Computed values

With r2SCAN+rVV10, we obtain for a surface Zn atom (bonded to 3 S, and to O of the adsorbate; 0.3 Å below the adsorbate-free surface's top heavy atom) beside intact adsorbed MeOH on bare zinc-blende ZnS(110) (adsorption density 0.82 nm⁻²) a shortest Zn–S bond of 2.29 Å, a maximum bond distance r_max(Zn–S) of 2.32 Å and a surface–adsorbate Zn–O bond length of 2.08 Å.